Simulation summary

* FeNdTe3 in Pnma: r2SCAN+rVV10 (remark: 4f moments left out; the magnetic order is undecided) largest atomic moment 3.06 μB, magnetisation 0.27 T, size of the spin polarisation at Fermi level 69 %, lead of parallel spins over the best other order 1 meV per magnetic atom
* ClIrLa in P-3m1: r2SCAN magnetic moment 0.00 μB/atom
* ThMg2CrC2N2 in P63/mmc: PBEsol largest atomic moment 1.15 μB, magnetisation 0.00 T, size of the spin polarisation at Fermi level 0.00 %, lead of parallel spins over the best other order -91 meV per magnetic atom
* Ca2Fe3RuGe4 in P1: r2SCAN shear modulus 53 GPa, Young's modulus 134 GPa